Computed values

* monoclinic TaWTiC3 (No. 5): r²SCAN theoretical band gap 0.0 eV